Calculated properties

Formula & Case & Method & Remark & Result \\
\hline
amorphous Ga-Zn-O with Ga:Zn = 1:1 & O atom (neighbours Ga at 1.91 Å (which has 4 O), Ga at 1.94 Å (4 O), Zn at 2.03 Å (4 O), Zn at 2.19 Å (3 O); 3.31 Å from the defect) at an O vacancy holding one H (charge 0; as H on metal; the missing O was bonded to 1 Ga and 3 Zn; nearest metals Zn at 1.7 Å, Zn at 2.0 Å, Ga at 2.2 Å, Zn at 2.7 Å and Zn at 3.0 Å) & LAK on r²SCAN geometries & a learned potential made the glass; it may ionize in a larger cell; this form is never the stable one in HSE06 & net s spin on the atom (in its PAW sphere) 0.006 electrons; net p spin on the atom (in its PAW sphere) 0.037 electrons \\
surface reaction H₂O* + Cl* → HCl* + OH* on an Al/Cu-terminated η2-CuAl(001) slab in the b < c < a axis setting & - & harmonic transition-state theory on RPBE//rev-vdW-DF2 & - & log10 of the backward rate constant in s⁻¹ (300 °C, per site at unit coverages) 13.1 \\
SiHCl2 adsorbed on Si-terminated tetragonal MoSi2(112) precovered with 3.6 (Cp) per nm² & 1.65 nm² surface supercell & r²SCAN+rVV10//rev-vdW-DF2 & the same calculation in rev-vdW-DF2 missed its lab check on clean surfaces; the layer rearranges into a higher form than its reference, and a lower one may exist; an adsorbed state may be short-lived; the search may have missed a lower arrangement of the layer; the clean surface's cell may differ in width & change in adsorption energy from the clean surface (positive if weaker) 1.13 eV \\
non-crystalline In–Ga–Zn oxide with [In]:[Ga]:[Zn] = 1:1:4 & O atom (bonded to 1 In, 1 Ga and 1 Zn; 3.11 Å from the defect) at interstitial H (charge -1; as H on metal; nearest metals Zn at 1.6 Å, Zn at 1.7 Å, Ga at 3.0 Å, Ga at 3.1 Å and Zn at 3.6 Å) & LAK on r²SCAN geometries & such values missed their lab check; a learned potential made the glass; usually not the lowest form at this charge & quadrupole coupling C_Q of ¹⁷O 5.30 MHz \\
gas-phase ligand exchange TaCp(CO)4 + AlH3 → TaH(CO)4 + AlH2Cp & - & ωB97X-D3(BJ) & - & Ta-H distance (new bond in the first product) 1.87 Å; Ta-H Mayer bond order (new bond in the first product) 0.96; Hirshfeld charge on the Ta in the first product 0.35 e; Al-C distance (new bond in the second product) 2.23 Å; Al-C Mayer bond order (new bond in the second product) 1.88; Hirshfeld charge on the Al in the second product 0.40 e \\
reaction Ti(N(CH3)2)2Cl2* → Ti(CH3NCH2)(N(CH3)2)Cl2* + H* on Si-terminated C54-TiSi2(111) precovered with 5.1 I per nm² & 1.36 nm² surface supercell & harmonic transition-state theory on r²SCAN+rVV10//rev-vdW-DF2 & the same calculation in rev-vdW-DF2 missed its lab check on clean surfaces' barriers; may be too fast, as any rise to the separated fragments isn't counted & log10 of the forward rate constant in s⁻¹ (200 °C) -1.0; log10 of the forward rate constant in s⁻¹ (300 °C) 1.3; log10 of the forward rate constant in s⁻¹ (400 °C) 2.9; log10 of the reaction probability per collision from the gas (300 °C, if the layer doesn't block it) -11.0 \\
BF3 adsorbed on fluorinated bixbyite In2O3(111), with 3.4 bridging F per nm² & coverage 0.56 per nm², intact & RPBE-D3//r²SCAN+rVV10 & not checked against measurements & adsorption energy (negative if bound) -0.99 eV \\
cubic GaAs & Ta at an interstitial site (Taᵢ), charge +2, spin 3/2, about Td symmetry, nucleus: Ta with 4 Ga at 2.67 to 2.68 Å and 6 As at 2.84 Å, part of the defect and with the most spin & HSE06 & transition-metal guests' couplings missed their lab check; much of the isotropic part may be the PAW potential's error; the PAW potential made test molecules' isotropic parts too large; the orbital term is left out, and may be large; the isotropic part lacks core polarization; in a test radical the isotropic part was over 25% off the all-electron value & isotropic ¹⁸¹Ta hyperfine coupling a -164 MHz \\
a-Al₂O₃ with F at an areal density of 7.2 × 10¹⁴ cm⁻² & etch step *AlF + *O + HF(g) + HF(g) → *AlF-F + *O-H + HF(g) (HF splitting its H-F bond over AlF and O, with a second HF as the proton's relay), site of one Al bound at the start to F at 1.78 Å plus O at 1.80, 1.88, 1.88 and 1.88 Å, in a 1.11 nm² cell & RPBE//r²SCAN+rVV10 & not checked against measurements; one patch of a glass that a learned potential made; one site of one small amorphous model; the surface is metastable, as it has a lower form & co-adsorption energy of both molecules before reaction (negative if bound) -1.37 eV; reaction energy (from the separated reactants to the separated products) -0.82 eV; reaction energy (from the separated reactants to the adsorbed products, before desorption) -1.21 eV \\
surface reaction SiF₂I₂_ads → SiF₂I_ads + I_ads on Ti₅Si₃(0001), Si/Ti termination & - & RPBE//rev-vdW-DF2 & the program warned about an electronic state; it probably has a faster way to split & energy of the transition state relative to the gas-phase reactant -1.12 eV \\
2×1-reconstructed Si(100) slab with both atoms of every dimer singly F-terminated & surface F atom (bonded to Si, and to Zr of the adsorbate; 0.1 Å above the adsorbate-free surface's top heavy atom) beside intact adsorbed Zr(NMe2)4, surface coverage 0.85 nm⁻² & PBEsol ΔSCF on r²SCAN+rVV10 geometries & its lab check passed, but had no case like this; at best metastable, as a reacted form is lower & core-level F 1s binding energy (from the vacuum level of the adsorbate-free surface, calibrated to one measured line) 690.49 eV \\
bilayer of GaSe-type GaInSe2 (Se-Ga-In-Se from the bottom) on SnSe2 in AbC BccB stacking & anion positions in capital letters, lowest plane first, strained to remove the lattice mismatch & HSE06-D3(BJ) on r²SCAN+rVV10 geometries & not checked against measurements & electrostatic potential step (vacuum above minus below) -225.1 mV \\
Al(CH₃)₂F on the mixed aluminum/ruthenium-terminated RuAl (110) surface & - & r²SCAN+rVV10//rev-vdW-DF2 & the same calculation in rev-vdW-DF2 missed its lab check; some starts fell apart, so it may be short-lived; the slab's lower magnetic state isn't used & adsorption energy (negative if bound) -2.08 eV; formation energy (against Al(s), CH4(g), HF(g) and H2(g)) -2.07 eV \\
hexagonal GaN & Cd–Cd defect pair (Cd_Ga–Cd_Ga), charge -1, spin 1/2, about Cs symmetry, nucleus: Ga with 4 N at 1.92 to 1.96 Å, 4.59 Å from the atom with the most spin, mean of 2 alike & PBEsol on HSE06 geometries & - & quadrupole coupling eQVzz/h of ⁶⁹Ga -8.48 MHz; net spin on the atom (in its Voronoi cell) 0.001 electrons \\
baddeleyite-type HfO₂ & Zr–vacancy defect pair (Zr_Hf–Va_O), charge -1, spin 1/2, on the O site with 4 Hf at a mean 2.20 Å, about C1 symmetry, nucleus: Zr with 6 O at 2.12 to 2.28 Å, part of the defect and with the most spin & PBEsol on HSE06 geometries & hardly checked against measurements for such a metal; much of the isotropic part may be the PAW potential's error; the isotropic part is numerically unsure by about 3 MHz; the orbital term is left out, and may be large; the isotropic part lacks core polarization & isotropic ⁹¹Zr hyperfine coupling a 32.9 MHz \\
gaseous CoCp(C4H6) & name: (butadiene)(cyclopentadienyl)cobalt & B2GP-PLYP-D3(BJ)//ωB97X-D3(BJ) & not checked against measurements; a ground state's spin is unsure; spin-contaminated & anion vertical detachment energy (the anion is rearranged) 1.42 eV \\